Computed values

| Compound | Symmetry | Case | Functional | Remark | Result |
|---|---|---|---|---|---|
| aluminium oxide | R-3c, No. 167 | corundum-type, [2-1-10] tensile loading, remaining stresses kept at zero | HSE06 on r²SCAN geometries | past the first instability in r2SCAN; on a coarse k-mesh that may miss the band edges | Eg at σ_max(r2SCAN) 5.71 eV |
| the aqueous oxidation of the Si-H bond of Si(OSiH3)3-H (a cluster model of silicon's native oxide) by H2O2 | - | 3 further explicit waters, etchant at 1 mol/L, multistep oxidation | r²SCAN-D4/SMD//B3LYP-D4 | this method missed its lab check | reactant-complex free energy at 25 °C, referenced to the free reactants 31.9 kJ mol⁻¹; Gibbs energy of the addition intermediate at 25 °C measured from the isolated reactants 69.0 kJ mol⁻¹; free energy of the second transition state (H–O bond forming, Si–H and O–O bonds breaking, hydrogen transfer) with respect to the isolated reactants at 25 °C 67.7 kJ mol⁻¹; ΔG(separated reactants → product complex) at 25 °C -427.9 kJ mol⁻¹ |
| Si₃N₄ (amorphous, surface NH₂: 4.3 nm⁻², surface NH: 4.3 nm⁻²) | - | etch step (*N)3SiF + HF(g) → (*N)2SiF2 + *NH (HF breaking the Si-N back bond), at the silicon atom that originally has one 1.61 Å Si-F bond and 1.74, 1.74 and 1.75 Å Si-N bonds, losing the 1.75 Å bond, 1.16 nm² per cell | r²SCAN+rVV10 | its edge-sharing tetrahedra may be unusually reactive; one patch of a glass that a learned potential made; one site of one small amorphous model; the surface is metastable, as it has a lower form | calculated thin-slab band gap including surface states with the products adsorbed 3.81 eV |
| free-standing wurtzite (P6_3mc) ZnO(0001) slab with 2 cation layers | - | bare, faces named by its polarization as cut | HSE06 on r²SCAN+rVV10 geometries | not checked against measurements; the film left that phase as it relaxed, and what it became depends on the search | surface excess energy per unit area relative to the parent crystal, averaged over both sides 0.664 J/m²; relative energy (bulk P63mc wurtzite taken as zero) 374.8 meV per cation; E_vac at the face with positive polarisation charge referenced to E_vac at the face with negative polarisation charge -0.02 eV |
| AsH2(tBu) adsorbed on α-cristobalite SiO2(101) with 4.9 single silanols per nm² | - | molecularly adsorbed at 0.61 per nm² | r²SCAN+rVV10 | - | deformation energy of the surface 0.06 eV; ΔE_def of the adsorbate 0.01 eV; E_int between the deformed adsorbate and surface -0.61 eV; adsorption energy contribution from nonlocal vdW correlation -0.27 eV |
| non-crystalline In-Zn oxide of metal composition In:Zn = 2:1 | - | O atom (bonded to 4 Zn; 2.74 Å from the defect) at interstitial H (charge +1; as a hydroxyl; nearest metals In at 2.6 Å, In at 2.6 Å, Zn at 2.7 Å, Zn at 2.8 Å and Zn at 3.0 Å) | r²SCAN | such values missed their lab check; a learned potential made the glass; includes a lasting rearrangement of the glass | ¹⁷O NMR quadrupolar coupling parameter C_Q -2.73 MHz; asymmetry parameter η of the electric field gradient tensor 0.36 |
| bare Ru(0001) surface | - | reaction Et* → CH2=CH2* + H* (ligand's decomposition on a metal; following C2H6 → Et* + H), surface cell area 1.01 nm² | RPBE//r²SCAN+rVV10 | not checked against measurements | E_rxn 0.00 eV; reaction energy for forming the product at the most favourable site found -0.18 eV |
| underdense amorphous InGaZnO₄ of density 4.75 g/cm³ | - | Ga atom (bonded to 4 O; 3.57 Å from the defect) at an O vacancy holding one H (charge -1; as H on metal; the missing O was bonded to 2 In, 1 Ga and 1 Zn; nearest metals Ga at 1.7 Å, Zn at 2.6 Å, In at 2.6 Å, In at 3.0 Å and Zn at 3.4 Å) | r²SCAN | not checked against measurements; a learned potential made the glass; it may ionize in a larger cell; metals trap two of the electrons, and in HSE06 such forms are almost never as stable as charge +1; includes a lasting rearrangement of the glass; without the cell's charged background, about 0.2 eV higher per unit of positive charge; with the core hole its sign may differ | Ga 1s binding energy shift in the initial-state approximation, relative to the Ga mean in the pristine film -0.20 eV; change in the atom's initial-state Ga 1s binding energy on introducing the defect 0.18 eV |
| BHCl* dissociation to BH* + Cl* at the (111) surface of rhodium | - | - | harmonic transition-state theory on optB88-vdW//rev-vdW-DF2 | the same calculation in rev-vdW-DF2 missed its lab check on barriers | decadic logarithm of the forward rate coefficient in s⁻¹ at 200 °C 11.2; decadic logarithm of the forward rate coefficient in s⁻¹ at 300 °C 11.4; decadic logarithm of the forward rate coefficient in s⁻¹ at 400 °C 11.6; log10 of the reverse reaction rate per site in s⁻¹ at unit coverages and 300 °C 5.0 |
| non-crystalline Si₂N₂O | - | reaction Si-O + HF → Si-F + H-O of one molecule with one Si-O bond, for the bond with the lowest-energy transition state found | rev-vdW-DF2 on r²SCAN+rVV10 geometries | barely checked against measurements; a learned potential made the glass; probably about 0.2 eV too low, to judge by coupled cluster on molecules; the molecule may have easier ways to react; the attacked bond doesn't fully break | Ea (from the molecule's lowest state next to the bond) 0.61 eV |
| carborundum | F-43m, No. 216 | P substituting for Si at an intrinsic stacking fault (ISF) on (111), +1 charge state, referenced to the corresponding bulk site on the energetically favored side of the polar fault | r²SCAN (VASP) | not checked against measurements; uncertain by about 0.01 eV from the potential step across the fault | E_site at d = 0.3 Å from the fault center (cation-face side, hexagonal layer) 0.160 eV; E_site (hexagonal stacking, 2.2 Å from the fault midplane toward the anion face) 0.261 eV; relative energy of the site with local cubic stacking 2.8 Å from the fault midplane on the cation-face side 0.023 eV; relative energy of the site in a cubic-stacked layer 4.7 Å from the fault centre towards the anion-terminated face 0.247 eV; relative energy of the site in a cubic-stacked layer 12.3 Å from the fault centre towards the anion-terminated face 0.244 eV |
| IrCl adsorbed on Ir(111) with a precoverage of 7.8 CO nm⁻² | - | 1.03 nm² surface supercell | rev-vdW-DF2 | the layer rearranges into a higher form than its reference, and a lower one may exist | total net Bader charge summed over the adsorbate atoms -0.09 e; change in work function due to adsorption -0.02 eV; top harmonic vibrational frequency of the adsorbed species 396 cm-1 |
| reaction Cu(dmap)* → Cu* + dmap* on Al-terminated θ-CuAl2(001) | - | dmap: 1-dimethylamino-2-propoxide | harmonic transition-state theory on RPBE//rev-vdW-DF2 | the saddle has no imaginary mode on a rigid slab; the surface itself rearranges | decadic logarithm of the forward rate coefficient in s⁻¹ at 200 °C 8.4; decadic logarithm of the forward rate coefficient in s⁻¹ at 300 °C 9.2; decadic logarithm of the forward rate coefficient in s⁻¹ at 400 °C 9.7 |
| elemental silver | Fm-3m, No. 225 | F in an interstitial position (Fᵢ), 1 bar F₂ atmosphere, in the absence of compound formation | PBEsol on rescaled r²SCAN geometries | not checked against measurements; beyond the dilute limit, so only a formal value | base-10 logarithm of the solid solubility of fluorine at 100 °C in atoms per matrix atom 4.0; base-10 logarithm of the solid solubility of fluorine at 400 °C in atoms per matrix atom 0.4; base-10 logarithm of the solid solubility of fluorine at 800 °C in atoms per matrix atom -1.2 |
| c-elemental silicon | - | Tl at a substitutional site (TlSi), charge 0, spin 1/2, about C3v symmetry, nucleus: Si with 4 Si at 2.35 to 2.36 Å, 3.71 Å from the atom with the most spin, mean of 3 alike | r²SCAN on HSE06 geometries | probably depends on the cell's size | ∫(ρ↑ − ρ↓) dV over the atom's Voronoi cell 0.028 electrons |
| monoclinic ZrO2 | P21/c | Os on Zr's site, net spin 1 μB at charge -3 and 0 μB at charge -4, in a metastable form at charge -3 | HISS | one charge is never the lowest (negative U); such values missed their lab check | Eem for electron capture at q = -3 (vertical, if radiative) 0.20 eV; vertical photoionization energy for electron emission from charge state -4 2.17 eV |